Calculations on tetragonal BaBiSe<sub>2</sub>F (space group P4/nmm) with optB86b-vdW yield a total magnetic moment per atom of 0.00 μB/atom.

With r2SCAN, we obtain for orthorhombic CaLa<sub>2</sub>Co (space group Pnma) a modulus of rigidity of 13 GPa and a tensile modulus of 33 GPa.

With r2SCAN, we obtain for monoclinic Ba<sub>35</sub>GdSnGe<sub>15</sub>O<sub>4</sub> (space group Pm) a D<sub>calc</sub> of 5.11 g/cm3, an E<sub>compound</sub> − E<sub>competing</sub> phases of 56 meV/atom, a cohesive energy of the solid of 3.57 eV/atom and a total density of states (TDOS) at E<sub>F</sub> of 0.04 per eV per atom.

Calculations on orthorhombic AcRu<sub>2</sub>Ge<sub>2</sub> (space group Pnma) with r2SCAN yield a modulus of rigidity of 27 GPa and a tensile modulus of 74 GPa.

Calculations on tetragonal Hf<sub>2</sub>Os<sub>4</sub>SnSi(111) surface (space group P4/mmm) with r2SCAN yield an E<sub>surf</sub> of 2.42 J m-2.

Calculations on orthorhombic Nd<sub>2</sub>Se<sub>3</sub> (space group Pnma) with the study of doping limits (r2SCAN, against HSE06's band edges) yield a p-type pinning energy relative to the VBM of -0.08 eV and an E<sub>CBM</sub> − E<sub>pin</sub> for n-type doping of -1.29 eV.

With r2SCAN+rVV10, we obtain for orthorhombic NaLi<sub>5</sub>MgTe<sub>4</sub> (space group Cmcm) a modulus of rigidity of 14 GPa and a tensile modulus of 37 GPa.

With r2SCAN, we obtain for monoclinic Sc<sub>2</sub>ZrMoN<sub>4</sub>(121) surface (space group P2/c) a work function of 2.38 eV.

Calculations on Fe2GaB2 (space group Cmmm) with r2SCAN yield a largest atomic magnetic moment of 1.57 Bohr magnetons, a μ_0M_s of 0.77 T, an abs((N_↑ − N_↓)/(N_↑ + N_↓)) at E<sub>F</sub> of 39 % and an energy gain of the FM state over the most stable alternative spin configuration of 6 meV per magnetic atom.

With band alignment (HSE06, as a correction to r2SCAN+rVV10), we obtain for monoclinic NaBiTiO<sub>4</sub>(100) surface (space group P2<sub>1</sub>/c) (against: CdTe) a HSE06 conduction band offset relative to CdTe for the most stable surface of 2.52 eV, a HSE06 valence band offset (hole barrier) from CdTe at the most stable surface of -0.15 eV and a minimum band offset relative to CdTe (HSE06) of -0.15 eV.

With r2SCAN, we obtain for trigonal B<sub>6</sub>AsP<sub>5</sub> (space group P31m) a modulus of rigidity of 168 GPa and a tensile modulus of 376 GPa.

With r2SCAN, we obtain for orthorhombic V<sub>2</sub>SiO<sub>4</sub> (space group Imma) a D<sub>calc</sub> of 4.56 g/cm3, an E<sub>compound</sub> − E<sub>competing</sub> phases of 25 meV/atom and a cohesive energy of the solid of 6.20 eV/atom.

With r2SCANh, we obtain for monoclinic Cu<sub>23</sub>ZnAs<sub>7</sub>PoS<sub>32</sub> (space group Cm) a total magnetic moment per atom of 0.00 μB/atom.

Calculations on CsN₁₅Si₆Ta₆ (space group P-62m) with r2SCAN (remark: the magnetic order is undecided) yield a total magnetic moment per atom of 0.04 μB/atom.

Calculations on a neutral mercury vacancy (V<sub>Hg</sub>) in tetragonal Th<sub>4</sub>AgHg (space group I422) (Hg-rich chemical potentials) with r2SCAN+rVV10 yield a defect formation energy of 1.57 eV.

With r2SCAN, we obtain for rhombohedral KMn<sub>4</sub>Se<sub>8</sub> (space group R-3m) an average volume per atom of 23.6 A^3/atom.